Computed values

AlCoF6 (space group R-3)
functional: DFT-PBEsol
aggregate shear-wave velocity VS: 3.558 km/s
Debye characteristic temperature from elastic data: 509.2 K

Sr2GeO4 (space group Ama2)
functional: DFT (r2SCAN)
lowest zone-center optical phonon frequency (negative if imaginary): 71.70 1/cm
mean electronic dielectric constant ε∞: 3.171
static refractive index n(0) averaged over directions: 1.781